Relaxed structures from a DFT study of the gas-phase abstraction Ru(CH3)Cp(CO)2 + O → Ru(CH2)Cp(CO)2 + OH

They can include metastable forms and fragments. Learned potentials proposed many of the starting structures.

The reactants' complex (8 C, 8 H, 3 O and 1 Ru atoms, triplet), relaxed in ωB97X-D3(BJ):
20
pbc="F F F"
Ru 0.323 -0.227 -0.275
C 0.29 -1.771 1.193
H 0.525 -1.307 2.162
H 1.021 -2.569 1.004
H -0.714 -2.219 1.242
C -0.086 1.959 -0.821
H 0.612 2.574 -1.389
C -1.107 1.139 -1.363
H -1.335 1.012 -2.421
C -1.793 0.502 -0.268
H -2.643 -0.175 -0.349
C -1.194 0.959 0.94
H -1.469 0.65 1.948
C -0.153 1.867 0.609
H 0.494 2.379 1.317
C 0.025 -1.666 -1.406
O -0.187 -2.556 -2.094
C 2.186 -0.389 -0.621
O 3.278 -0.507 -0.935
O 1.927 0.345 1.527

The products' complex (8 C, 8 H, 3 O and 1 Ru atoms, triplet), relaxed in ωB97X-D3(BJ):
20
pbc="F F F"
Ru 0.283 0.533 -0.08
C 1.195 -0.533 -1.575
H 2.211 -0.335 -1.943
H 1.544 -2.035 -0.355
H 0.567 -1.083 -2.291
C -1.895 0.138 -0.414
H -2.4 0.279 -1.368
C -1.768 1.116 0.636
H -2.136 2.141 0.599
C -1.083 0.518 1.721
H -0.835 0.997 2.667
C -0.782 -0.844 1.358
H -0.273 -1.583 1.975
C -1.303 -1.071 0.056
H -1.212 -2.003 -0.499
C 1.955 0.682 0.76
O 2.967 0.766 1.286
C 0.63 2.028 -1.148
O 0.821 2.938 -1.815
O 1.514 -2.65 0.431
